First-principles data

crystal; symmetry; system; functional; hole mobility at 300 K (AMSET) [cm² V⁻¹ s⁻¹]; AMSET-calculated p-type mobility at 300 K along the axis with the second-highest mobility [cm² V⁻¹ s⁻¹]; POP share of the total hole scattering rate at 300 K (pure crystal) [%]; 1/τ_POP (holes, pure crystal, 300 K) [per ps]; μ_p from AMSET at 300 K and 10¹⁹ holes/cm³ [cm² V⁻¹ s⁻¹]; AMSET electrical conductivity at 300 K for a hole concentration of 10¹⁹ cm⁻³ [S/cm]
BaLaThAu₃Bi₄; Cc; temperature: 300, bands: hse06, carriers: holes, doping: 19; AMSET without the carriers' screening of phonons (r2SCAN's bands fitted to HSE06's, with spin-orbit coupling); 129; 122; 96; 18.2; 97; 155
Cs₂NaNi₃RhTe₆; R3̄m; temperature: 300, bands: hse06, carriers: holes, doping: 19; AMSET without the carriers' screening of phonons (r2SCAN's bands fitted to HSE06's, without spin-orbit coupling); 32; 47; 84; 56.2; 25; 40